Calculated properties

PBEsol+SOC gives a two-dimensional (2D) nanosheet of BrLi a calculated minimum direct energy gap of 5.250 eV.
GLLB-SC predicts that GeSi2N4 [Pm] (at 4.5 GPa) has a calculated bandgap energy of 6.0 eV.
GW (G₀W₀@PBE) gives rutile O₂Ti [P4₂/mnm, No. 136] a calculated minimum direct energy gap of 3.241 eV. When it is measured, the smallest direct gap is 3.2 eV (rutile).
r²SCAN gives hexagonal CGe₂Si [P6̄m2, No. 187] (at 2 GPa) a calculated bandgap energy of 0.0 eV.
GGA-PBEsol gives In5N3As2 [I-4m2] an E_form of 0.0 eV/atom.
EAM (force field) predicts that FeCoPdNi [Pmmm] has a lowest zone-center optical phonon frequency (negative if imaginary) of 150.0 cm-1.
GFN1-xTB (tight binding) predicts that hexagonal AlB₇P₈ [P6̄m2, No. 187] (at 6 GPa) has a volume per atom of 15 Å³/atom.
HSE predicts that 3C-SiC [F-43m] has a calculated bandgap energy of 2.4 eV. As measured, SiC (F-43m) has a band gap of 2.2 eV (3C, bulk).
DFT-LDA gives hexagonal BaGe₂S₆Sr [P6̄m2, No. 187] (on the lattice of BaSrHf2S6) a calculated bandgap energy of 0.0 eV.
GGA-PBEsol predicts that trigonal Au₂GeInLa₂ [P3m1, No. 156] (remark: doubtful: it includes the strain energy of another functional's geometry) has an E_form of -0.7 eV/atom.
SevenNet-0 (machine-learned potential) gives CuAlOSe [R3m] (remark: doubtful: it relaxed to a cell whose proportions differ from the given one's by over 8%; without LO-TO splitting) an ω_max(Γ) of 433 cm-1.
HSE06@PBE predicts that B2 BrK (at 4 GPa) has a calculated minimum direct energy gap of 6.248 eV. Measurements on BrK (Fm-3m) at ambient pressure find a band gap of 7.5 eV.
DFT-LDA predicts that orthorhombic CoGeNiSi [Pmc2₁, No. 26] (+1.8% shear strain between [001] and [100]) has an average distance from each atom to its closest neighbor of 2.260 angstrom, a minimum first-shell distance around Ni of 2.293 angstrom and a longest Ni bond length in the first coordination shell of 2.742 angstrom.
SevenNet-l3i5 (machine-learned potential) predicts that monoclinic C₄Ge₂Si₅Sn [Cm, No. 8] has an E_form of 0.3 eV/atom.
PBE+D3(BJ) predicts that trigonal Ga₂SeTe [P3̄m1, No. 164] (-1.2% uniaxial strain along [0001]) has a mean transverse normal strain of 0.141 %.
GGA-PBEsol gives rhombohedral AgAu₄In [R3, No. 146] (+2% biaxial strain in the (0001) plane, other dimensions held) an average distance from each atom to its closest neighbor of 2.939 angstrom, a minimum first-shell distance around In of 2.946 angstrom and a longest In bond length in the first coordination shell of 2.970 angstrom.